We ran r²SCAN0 on Mo4SSe6Te in Pm and found that its computed largest energy gap near the Fermi level is 1.871 eV and its computed electronic gap between occupied and empty levels is 1.871 eV.
When a (0 0 1)-oriented surface of orthorhombic MoIrAl in Imma (film thickness 11.2 Å) is calculated with DFT-r2SCAN, the computed E_g is 0.00 eV.
We ran DFT-r2SCAN on a (110)-cut slab of IrRhZnSn (~9 Å thick, outermost Ir replaced by Pt) and found that its D(E) averaged from about 0.2 eV below to about 0.2 eV above E_F is 0.294 states/eV per atom.
When a (10-11)-cut slab of Ba₂Sr₇ (t_film ≈ 10 Å, surface ∥ parent {811}_cubic, outermost Sr → Y) is calculated with DFT-HSE06, the computed E_g is 0.00 eV.